Simulation summary

Calculations on Ti3Pt2NiSi3 (P3m1, No. 156) (+2% uniaxial strain along [11-20], other dimensions held) with r²SCAN yield a hole mass (harmonic mean over directions) of 0.890 m_e, an energy relative to the unstrained cell of 5.329 meV/atom and a uniaxial stress, positive in tension of 5.582 GPa.
Calculations on BaCa6 (R-3, No. 148) with HSEsol yield a density of states within about 0.2 eV of the Fermi level of 1.164 states/eV per atom.
Calculations on W3Si2 (P4/mbm, No. 127) (-2% biaxial strain in the (001) plane) with r2SCAN+SOC (remark: doubtful) yield an energy relative to the unstrained cell of 12.82 meV/atom.
With GGA-PBEsol, we obtain for LuNi2TaO6 (R3, No. 146) a bulk modulus of 175 GPa.
Calculations on LaNiGe (P63/mmc, No. 194) with PBEsol+DMFT yield a largest lasting moment of a d shell in the paramagnet of 0.099 μB, a largest instantaneous moment of a d shell of 1.013 μB and a mass enhancement of the quasiparticles of 1.223.
With r²SCAN, we obtain for Ag2CaSiS4 (Pmn21) (+3% biaxial strain in the (001) plane) an onset of strong absorption (10 per μm) of 3.446 eV, a reflectance at 589 nm of 18.46 %, a refractive index at 589 nm of 2.507, an extinction coefficient at 589 nm of 0.000, a refractive index at 193 nm of 2.057 and an extinction coefficient at 193 nm of 1.355.
With GGA-PBEsol, we obtain for AuAgNi2In (R3m, No. 160) a density of states within about 0.2 eV of the Fermi level of 0.893 states/eV per atom.
With PET-OMat-S (machine-learned potential), we obtain for Ga4Al2P3As3 (Pm) a bulk modulus of 69 GPa.
Calculations on SiHF3 (P63) (at 2 GPa) with HSE06+D3 yield a volume of 13.1 Å³/atom.
Calculations on V2Mn (I4/mmm, No. 139) with r²SCAN yield a density of 7.157 g/cm³, a mean distance to the nearest neighbour of 2.474 Å, a lattice constant a of 2.874 Å, a lattice constant c of 8.811 Å and a mean distance from the V site to its 14 nearest neighbours of 2.679 Å.
Calculations on ordered Mg0.5Cd0.5CoTe2 (I-4m2, No. 119) with GGA-PBEsol yield a volume of 21.9 Å³/atom.
With PBEsol+D3(BJ), we obtain for La4SeS3O4 (Cm, No. 8) (at 2 GPa) a theoretical band gap of 1.09 eV.
Calculations on TiCoSi (F-43m, No. 216) with r²SCAN yield a density of states within about 0.2 eV of the Fermi level of 1.795 states/eV per atom and a mean Fermi velocity of 1.621 10⁵ m/s.
Calculations on 21H-SiC (P3m1) (-2% biaxial strain in the (0001) plane) with GGA-PBEsol yield a theoretical band gap of 1.39 eV. When unstrained SiC (2H, P63mc) is measured, the band gap is 3.33 eV.
Calculations on SnPt3S3Se5 (Pm, No. 6) (+2% biaxial strain in the (001) plane) with rev-vdW-DF2 yield a density of states within about 0.4 eV of the Fermi level of 0.233 states/eV per atom, an energy relative to the unstrained cell of 7.270 meV/atom and a mean in-plane stress, positive in tension of 2.729 GPa.
Calculations on Al2Ge2O7 (P43212, No. 96) with vdW-DF-cx yield an electron effective mass of 0.34 m_e.